At the r2SCAN level, HgLiRbF₄ [No. 11] shows a formation enthalpy of -2.4 eV per atom.
According to r2SCAN+rVV10, KCs₃I₄ [No. 65] has a formation enthalpy of -1.7 eV per atom.
According to r2SCAN, CaSrBaSeO₆ [No. 216] has a formation enthalpy of -2.4 eV per atom.
At the r2SCAN level, Ba2Au3 [R-3m] shows a formation enthalpy of -0.8 eV per atom.
According to r2SCAN+rVV10, Sr₃Po₂Se [No. 164] has a formation enthalpy of -1.9 eV per atom.
According to r2SCAN, Pt₂IrNi [No. 160] has a formation enthalpy of 0.0 eV per atom.
At the r2SCAN level, Al₂PtRhTi₂ [No. 187] shows a formation enthalpy of -0.9 eV per atom.
At the r2SCAN level, RhMoTa₄ [No. 123] shows a formation enthalpy of -0.3 eV per atom.
According to r2SCAN, Zn₃AsP [No. 11] has a formation enthalpy of -0.2 eV per atom.
According to r2SCAN+U+rVV10, PuCuRbBr₆ [No. 15] has a formation enthalpy of -1.4 eV per atom.
At the r2SCAN level, GaPdTm [No. 62] shows a formation enthalpy of -1.0 eV per atom.
At the r2SCAN level, NaSi₂P₃ [No. 5] shows a formation enthalpy of -0.4 eV per atom.
At the r2SCAN level, AlNi₁₄V [No. 123] shows a formation enthalpy of -0.1 eV per atom.
At the r2SCAN level, Ga₈Ag₃Y₃ [No. 71] shows a formation enthalpy of -0.5 eV per atom.
According to r2SCAN, Sc₅Y₄ [No. 69] has a formation enthalpy of 0.1 eV per atom.
According to r2SCAN, BiAu₂Ca₈ [No. 12] has a formation enthalpy of -0.5 eV per atom.
According to r2SCAN, Zn₂Ni₉Co [No. 123] has a formation enthalpy of -0.1 eV per atom.
According to r2SCAN, Pt₂Y₂S₇ [No. 227] has a formation enthalpy of -1.3 eV per atom.
At the r2SCAN level, HgIrAc₂ [No. 166] shows a formation enthalpy of -0.7 eV per atom.
At the r2SCAN level, UNi2Sn [Fm-3m] shows a formation enthalpy of -0.3 eV per atom.
At the r2SCAN level, Zr₂MnNa₂S₆ [No. 12] shows a formation enthalpy of -1.6 eV per atom.
According to r2SCAN, triclinic Rb2Cr2O7 [P-1] has a formation enthalpy of -2.0 eV per atom.
According to r2SCAN, ZnRh₃Ca₂Ge₄ [No. 115] has a formation enthalpy of -0.6 eV per atom.
At the r2SCAN+rVV10 level, V₃RhS₈ [No. 5] shows a formation enthalpy of -0.9 eV per atom.